First-principles data

1. wurtzite Al₀.₆₇Sc₀.₃₃N doped with 8.33% Gd on the cation sites, cell and ions relaxed to zero stress, single Al₂₈Sc₁₆Gd₄N₄₈ SQS cell: r2SCAN+rVV10 mean Born effective charge of Al (perpendicular to c) 2.67 e, mean Born effective charge of Al (along c) 2.75 e, mean Born effective charge of Sc (perpendicular to c) 3.02 e, mean Born effective charge of Sc (along c) 3.29 e, mean Born effective charge of Gd (perpendicular to c) 3.19 e, mean Born effective charge of Gd (along c) 3.36 e
2. P42/nmc-phase HfO₂ whose cation sites are 6.25% Al and whose O sites are 1.56% vacant, the vacancies compensating the dopant, film constrained in plane to the (111) net of the polar phase, biaxially strained by -2%, own lowest-energy orientation, alloy modeled by one Hf₃₀Al₂O₆₃ SQS: r2SCAN+rVV10 (remark: the tetragonal cell is distorted, and is tetragonal only on average) mean Born effective charge of Al 3.09 e, mean Born effective charge of Hf 5.16 e, mean Born effective charge of O -2.55 e
3. P21/c monoclinic ZrO₂ with 6.25% Al and 6.25% Gd cation-site substitution and 3.12% compensating O-site vacancies, cell and ions relaxed to zero stress, single Zr₂₈Al₂Gd₂O₆₂ SQS cell: r2SCAN+rVV10 mean Born effective charge of Al 3.35 e, mean Born effective charge of Zr 5.21 e, mean Born effective charge of Gd 3.97 e, mean Born effective charge of O -2.59 e
4. wurtzite AlN with Ca on 16.7% of the cation sites and Hf on 16.7% of the cation sites, (0001) film at +3% biaxial strain, one quasi-random Al32Ca8Hf8N48 cell: r2SCAN+rVV10 mean Born effective charge of Al (perpendicular to c) 2.65 e, mean Born effective charge of Al (along c) 2.79 e, mean Born effective charge of Ca (perpendicular to c) 2.12 e, mean Born effective charge of Ca (along c) 2.26 e, mean Born effective charge of Hf (perpendicular to c) 3.49 e, mean Born effective charge of Hf (along c) 4.05 e
5. wurtzite Al₀.₈₃Sc₀.₁₇N doped with 4.17% La on the cation sites, cell and ions relaxed to zero stress, single Al₃₈Sc₈La₂N₄₈ SQS cell: r2SCAN+rVV10 mean Born effective charge of Al (perpendicular to c) 2.60 e, mean Born effective charge of Al (along c) 2.71 e, mean Born effective charge of La (perpendicular to c) 3.76 e, mean Born effective charge of La (along c) 3.92 e, mean Born effective charge of Sc (perpendicular to c) 3.06 e, mean Born effective charge of Sc (along c) 3.22 e
6. wurtzite Al0.75Sc0.25N with Y on 16.7% of the cation sites, stress-free, one quasi-random Al28Sc12Y8N48 cell: r2SCAN+rVV10 mean Born effective charge of Al (perpendicular to c) 2.65 e, mean Born effective charge of Al (along c) 2.73 e, mean Born effective charge of Y (perpendicular to c) 3.23 e, mean Born effective charge of Y (along c) 3.39 e, mean Born effective charge of Sc (perpendicular to c) 3.01 e, mean Born effective charge of Sc (along c) 3.31 e
7. wurtzite-structure AlN containing 12.5 at.% zinc and 4.17 at.% molybdenum relative to total cations, cell and ions relaxed to zero stress, single Al₄₀Zn₆Mo₂N₄₈ SQS cell: r2SCAN+rVV10 (remark: the gap is narrow, which makes responses unsure) mean Born effective charge of Al (perpendicular to c) 2.61 e, mean Born effective charge of Al (along c) 2.76 e, mean Born effective charge of Zn (perpendicular to c) 1.82 e, mean Born effective charge of Zn (along c) 2.01 e, mean Born effective charge of Mo (perpendicular to c) 3.29 e, mean Born effective charge of Mo (along c) 4.36 e
8. wurtzite Al₀.₈₃Sc₀.₁₇N doped with 2.08% In on the cation sites, cell and ions relaxed to zero stress, single Al₃₉Sc₈InN₄₈ SQS cell: r2SCAN+rVV10 mean Born effective charge of Al (perpendicular to c) 2.58 e, mean Born effective charge of Al (along c) 2.73 e, mean Born effective charge of In (perpendicular to c) 2.62 e, mean Born effective charge of In (along c) 2.73 e, mean Born effective charge of Sc (perpendicular to c) 2.97 e, mean Born effective charge of Sc (along c) 3.19 e
9. Al/Ta co-substituted Hf₀.₅Zr₀.₅O₂ (monoclinic, P21/c) with cation fractions of 12.5% and 12.5%, respectively, cell and ions relaxed to zero stress, single Hf₁₂Zr₁₂Al₄Ta₄O₆₄ SQS cell: r2SCAN+rVV10 mean Born effective charge of Al 3.44 e, mean Born effective charge of Hf 5.18 e, mean Born effective charge of Zr 5.23 e, mean Born effective charge of Ta 6.15 e, mean Born effective charge of O -2.55 e
10. wurtzite-structure AlN containing 8.33 at.% zinc and 8.33 at.% hafnium relative to total cations, cell and ions relaxed to zero stress, single Al₄₀Zn₄Hf₄N₄₈ SQS cell: r2SCAN+rVV10 mean Born effective charge of Al (perpendicular to c) 2.58 e, mean Born effective charge of Al (along c) 2.73 e, mean Born effective charge of Zn (perpendicular to c) 1.80 e, mean Born effective charge of Zn (along c) 1.98 e, mean Born effective charge of Hf (perpendicular to c) 3.51 e, mean Born effective charge of Hf (along c) 4.19 e
11. wurtzite AlN doped with 33.3% Dy on the cation sites, cell and ions relaxed to zero stress, single Al₃₂Dy₁₆N₄₈ SQS cell: r2SCAN+rVV10 mean Born effective charge of Al (perpendicular to c) 2.63 e, mean Born effective charge of Al (along c) 2.74 e, mean Born effective charge of Dy (perpendicular to c) 3.11 e, mean Born effective charge of Dy (along c) 3.31 e, mean Born effective charge of N (perpendicular to c) -2.79 e, mean Born effective charge of N (along c) -2.93 e
12. tetragonal (P42/nmc) HfO2 with Al on 12.5% of the cation sites and compensating vacancies on 3.12% of the O sites, with the dopants filling adjacent cation planes in turn, normal to the polar phase's b axis, stress-free, Hf28Al4O62 cell: r2SCAN+rVV10 (remark: the tetragonal cell is distorted, and is tetragonal only on average) mean Born effective charge of Al 3.18 e, mean Born effective charge of Hf 5.15 e, mean Born effective charge of O -2.53 e
13. wurtzite AlN doped with 16.7% Y on the cation sites, (0001) film, εxx = εyy = -1%, single SQS cell (Al₄₀Y₈N₄₈): r2SCAN+rVV10 mean Born effective charge of Al (perpendicular to c) 2.57 e, mean Born effective charge of Al (along c) 2.69 e, mean Born effective charge of Y (perpendicular to c) 3.24 e, mean Born effective charge of Y (along c) 3.39 e, mean Born effective charge of N (perpendicular to c) -2.68 e, mean Born effective charge of N (along c) -2.81 e
14. polar orthorhombic (Pca21) Hf0.5Zr0.5O2 with Al on 12.5% of the cation sites and F on 6.25% of the anion sites, stress-free, one quasi-random Hf14Zr14Al4O60F4 cell: r2SCAN+rVV10 (remark: a more distorted form of the stress-free polar phase is lower) mean Born effective charge of Al 3.35 e, mean Born effective charge of Hf 5.13 e, mean Born effective charge of Zr 5.24 e, mean Born effective charge of O -2.54 e, mean Born effective charge of F -1.51 e
15. wurtzite-structure AlN with 6.25% cation-site occupancy by germanium and 2.08% charge-compensating metal-site vacancies, cell and ions relaxed to zero stress, single Al₄₄Ge₃N₄₈ SQS cell: r2SCAN+rVV10 mean Born effective charge of Al (perpendicular to c) 2.54 e, mean Born effective charge of Al (along c) 2.70 e, mean Born effective charge of Ge (perpendicular to c) 3.03 e, mean Born effective charge of Ge (along c) 3.19 e, mean Born effective charge of N (perpendicular to c) -2.52 e, mean Born effective charge of N (along c) -2.67 e
16. wurtzite AlN doped with 4.17% Sc on the cation sites, cell and ions relaxed to zero stress, single Al₄₆Sc₂N₄₈ SQS cell: r2SCAN+rVV10 mean Born effective charge of Al (perpendicular to c) 2.54 e, mean Born effective charge of Al (along c) 2.69 e, mean Born effective charge of Sc (perpendicular to c) 2.94 e, mean Born effective charge of Sc (along c) 3.14 e, mean Born effective charge of N (perpendicular to c) -2.56 e, mean Born effective charge of N (along c) -2.71 e
17. wurtzite AlN doped with 25% Sc on the cation sites, (0001) film, εxx = εyy = -3%, single SQS cell (Al₃₆Sc₁₂N₄₈): r2SCAN+rVV10 mean Born effective charge of Al (perpendicular to c) 2.59 e, mean Born effective charge of Al (along c) 2.70 e, mean Born effective charge of Sc (perpendicular to c) 3.03 e, mean Born effective charge of Sc (along c) 3.16 e, mean Born effective charge of N (perpendicular to c) -2.70 e, mean Born effective charge of N (along c) -2.81 e
18. wurtzite Al₀.₇₅Sc₀.₂₅N doped with 8.33% B on the cation sites, (0001) film, εxx = εyy = -1%, single SQS cell (Al₃₂Sc₁₂B₄N₄₈): r2SCAN+rVV10 mean Born effective charge of Al (perpendicular to c) 2.61 e, mean Born effective charge of Al (along c) 2.75 e, mean Born effective charge of B (perpendicular to c) 2.19 e, mean Born effective charge of B (along c) 2.68 e, mean Born effective charge of Sc (perpendicular to c) 3.07 e, mean Born effective charge of Sc (along c) 3.22 e
19. Al,Ti-codoped polar orthorhombic (Pca2_1) ZrO₂ with Al on 12.5% and Ti on 6.25% of the cation sites and compensating vacancies on 3.12% of the O sites, cell and ions relaxed to zero stress, single Zr₂₆Al₄Ti₂O₆₂ SQS cell: r2SCAN+rVV10 mean Born effective charge of Al 3.35 e, mean Born effective charge of Zr 5.28 e, mean Born effective charge of Ti 5.14 e, mean Born effective charge of O -2.60 e
20. wurtzite Al₀.₆₇Sc₀.₃₃N doped with 16.7% Y on the cation sites, (0001) film, εxx = εyy = 0%, single SQS cell (Al₂₄Sc₁₆Y₈N₄₈): r2SCAN+rVV10 mean Born effective charge of Al (perpendicular to c) 2.69 e, mean Born effective charge of Al (along c) 2.72 e, mean Born effective charge of Sc (perpendicular to c) 3.02 e, mean Born effective charge of Sc (along c) 3.31 e, mean Born effective charge of Y (perpendicular to c) 3.22 e, mean Born effective charge of Y (along c) 3.41 e
21. wurtzite Al0.67Sc0.33N with Zn on 18.8% of the cation sites and compensating vacancies on 6.25% of the N sites, stress-free, one quasi-random Al23Sc16Zn9N45 cell: r2SCAN+rVV10 mean Born effective charge of Al (perpendicular to c) 2.61 e, mean Born effective charge of Al (along c) 2.65 e, mean Born effective charge of Sc (perpendicular to c) 3.00 e, mean Born effective charge of Sc (along c) 3.33 e, mean Born effective charge of Zn (perpendicular to c) 1.63 e, mean Born effective charge of Zn (along c) 1.85 e
22. Pca2₁ Hf₀.₅Zr₀.₅O₂ with 6.25% Al on cation sites, compensated by vacancies on 1.56% of O sites, (111) film, εxx = εyy = -1%, single SQS cell (Hf₁₅Zr₁₅Al₂O₆₃): r2SCAN+rVV10 mean Born effective charge of Al 3.36 e, mean Born effective charge of Hf 5.19 e, mean Born effective charge of Zr 5.29 e, mean Born effective charge of O -2.60 e
23. wurtzite-structure AlN containing 16.7 at.% magnesium and 16.7 at.% titanium relative to total cations, (0001) film, εxx = εyy = +3%, single SQS cell (Al₃₂Mg₈Ti₈N₄₈): r2SCAN+rVV10 mean Born effective charge of Al (perpendicular to c) 2.65 e, mean Born effective charge of Al (along c) 2.86 e, mean Born effective charge of Mg (perpendicular to c) 1.86 e, mean Born effective charge of Mg (along c) 2.12 e, mean Born effective charge of Ti (perpendicular to c) 3.44 e, mean Born effective charge of Ti (along c) 3.91 e
24. wurtzite Al0.67Sc0.33N with Ca on 2.08% of the cation sites and Hf on 2.08% of the cation sites, stress-free, one quasi-random Al30Sc16HfCaN48 cell: r2SCAN+rVV10 mean Born effective charge of Al (perpendicular to c) 2.65 e, mean Born effective charge of Al (along c) 2.76 e, mean Born effective charge of Sc (perpendicular to c) 3.00 e, mean Born effective charge of Sc (along c) 3.27 e, mean Born effective charge of Ca (perpendicular to c) 2.13 e, mean Born effective charge of Ca (along c) 2.10 e
25. wurtzite Al0.75Sc0.25N with Ca on 8.33% of the cation sites and Hf on 8.33% of the cation sites, stress-free, one quasi-random Al28Sc12Hf4Ca4N48 cell: r2SCAN+rVV10 mean Born effective charge of Al (perpendicular to c) 2.65 e, mean Born effective charge of Al (along c) 2.76 e, mean Born effective charge of Hf (perpendicular to c) 3.55 e, mean Born effective charge of Hf (along c) 4.12 e, mean Born effective charge of Sc (perpendicular to c) 3.02 e, mean Born effective charge of Sc (along c) 3.32 e
26. Pca2₁ ZrO₂ with 6.25% Al on cation sites, compensated by vacancies on 1.56% of O sites, (111) film, εxx = εyy = +2%, single SQS cell (Zr₃₀Al₂O₆₃): r2SCAN+rVV10 (remark: the polar phase is strongly distorted) mean Born effective charge of Al 3.37 e, mean Born effective charge of Zr 5.32 e, mean Born effective charge of O -2.64 e
27. wurtzite AlN doped with 41.7% Er on the cation sites, cell and ions relaxed to zero stress, single Al₂₈Er₂₀N₄₈ SQS cell: r2SCAN+rVV10 mean Born effective charge of Al (perpendicular to c) 2.65 e, mean Born effective charge of Al (along c) 2.76 e, mean Born effective charge of Er (perpendicular to c) 3.00 e, mean Born effective charge of Er (along c) 3.22 e, mean Born effective charge of N (perpendicular to c) -2.79 e, mean Born effective charge of N (along c) -2.95 e
28. wurtzite-structure AlN containing 16.7 at.% zinc and 16.7 at.% silicon relative to total cations, (0001) film, εxx = εyy = +3%, single SQS cell (Al₃₂Zn₈Si₈N₄₈): r2SCAN+rVV10 mean Born effective charge of Al (perpendicular to c) 2.60 e, mean Born effective charge of Al (along c) 2.77 e, mean Born effective charge of Zn (perpendicular to c) 1.87 e, mean Born effective charge of Zn (along c) 1.97 e, mean Born effective charge of Si (perpendicular to c) 3.13 e, mean Born effective charge of Si (along c) 3.20 e
29. aluminum-doped tetragonal HfO₂ (P42/nmc), 6.25% of cation sites, with O vacancies on 1.56% (compensating) plus 1.56% (uncompensated) of O sites, cell and ions relaxed to zero stress, single Hf₃₀Al₂O₆₂ SQS cell: r2SCAN+rVV10 (remark: the tetragonal cell is distorted, and is tetragonal only on average; the cell is held, and may deform if free) mean Born effective charge of Al 3.10 e, mean Born effective charge of Hf 5.13 e, mean Born effective charge of O -2.58 e
30. wurtzite-structure AlN containing 16.7 at.% calcium and 16.7 at.% titanium relative to total cations, (0001) film, εxx = εyy = -2%, single SQS cell (Al₃₂Ca₈Ti₈N₄₈): r2SCAN+rVV10 mean Born effective charge of Al (perpendicular to c) 2.66 e, mean Born effective charge of Al (along c) 2.76 e, mean Born effective charge of Ca (perpendicular to c) 2.24 e, mean Born effective charge of Ca (along c) 2.28 e, mean Born effective charge of Ti (perpendicular to c) 3.40 e, mean Born effective charge of Ti (along c) 3.54 e
31. wurtzite AlN with Zn on 8.33% of the cation sites and Hf on 8.33% of the cation sites, (0001) film at +3% biaxial strain, one quasi-random Al40Zn4Hf4N48 cell: r2SCAN+rVV10 mean Born effective charge of Al (perpendicular to c) 2.59 e, mean Born effective charge of Al (along c) 2.79 e, mean Born effective charge of Zn (perpendicular to c) 1.88 e, mean Born effective charge of Zn (along c) 2.03 e, mean Born effective charge of Hf (perpendicular to c) 3.48 e, mean Born effective charge of Hf (along c) 4.38 e
32. wurtzite-structure Al₀.₇₅Sc₀.₂₅N with 6.25% cation-site occupancy by zirconium and 2.08% charge-compensating metal-site vacancies, (0001) film, εxx = εyy = -1%, single SQS cell (Al₃₂Sc₁₂Zr₃N₄₈): r2SCAN+rVV10 mean Born effective charge of Al (perpendicular to c) 2.64 e, mean Born effective charge of Al (along c) 2.74 e, mean Born effective charge of Sc (perpendicular to c) 3.02 e, mean Born effective charge of Sc (along c) 3.34 e, mean Born effective charge of Zr (perpendicular to c) 3.89 e, mean Born effective charge of Zr (along c) 4.62 e